Computed values

[HISS] cadmium selenide [R3m]: computed max. energy gap near EF = 1.933 eV, computed E_LUMO − E_HOMO = 1.933 eV; vs experimental value: CdSe (hexagonal, P63mc): band gap 1.7 eV
[DFT-PBEsol] GeSi13 [Cm], silicon-site phosphorus (site 7 of 7), 1-in-65 replacement: computed max. energy gap near EF = 0.385 eV, computed E_LUMO − E_HOMO = 0.000 eV
[DFT-HSE06] Rh8Sn(100) [I4/mmm], 8.1 Å thick (remark: doubtful: it includes the strain energy of another functional's geometry): γ_surf = 2.3 J m-2
[DFT-HSE06] Cd4ZnHgS3Te3 [Cm]: computed energy band gap = 0.8 eV